Calculations on Fe on Ga's site next to Ge on Ga's site in wurtzite GaN (P63mc) (charge +1, spin 5/2, about Cs symmetry, nucleus: Ga with 4 N at 1.94 to 1.95 Å, 3.18 Å from the atom with the most spin, mean of 2 alike) with HSE06 (remark: the isotropic part lacks core polarization) yield an isotropic hf interaction constant a of ⁶⁹Ga of 5.41 MHz and an axial hyperfine coupling constant b of ⁶⁹Ga (with A∥ = a + 2b) of 0.98 MHz.